First-principles data

A nearest-neighbor Sc_Si–C_Si pair in 4H-SiC (4H polytype, charge 0, spin 1/2, on the hexagonal site of Si and the quasi-cubic site of Si, about Cs symmetry, nucleus: C with 4 Si at 1.88 Å, 2.9 Å from the atom with the most spin, mean of 2 alike) was studied in HSE06, where its isotropic ¹³C hyperfine coupling constant equals 18.6 MHz, its anisotropic ¹³C HFC A_aniso (A∥ = A_iso + 2A_aniso) equals 4.98 MHz, its Voronoi atomic spin population ρ equals 0.045 electrons, its net s-electron spin within the atom's projector augmented-wave sphere equals 0.003 electrons and its local p-channel spin population (PAW-sphere projection) equals 0.026 electrons.
A nearest-neighbor B_C–Al_C pair in C (Fd-3m, no. 227) (charge +1, spin 1/2, about Cs symmetry, nucleus: C with 4 C at 1.53 to 1.55 Å, 2.37 Å from the atom with the most spin) was studied in HSE06 (remark: probably depends on the cell's size), where its isotropic ¹³C hyperfine coupling constant equals 10.7 MHz, its anisotropic ¹³C HFC A_aniso (A∥ = A_iso + 2A_aniso) equals 4.75 MHz, its Voronoi atomic spin population ρ equals 0.032 electrons, its net s-electron spin within the atom's projector augmented-wave sphere equals 0.002 electrons and its local p-channel spin population (PAW-sphere projection) equals 0.024 electrons.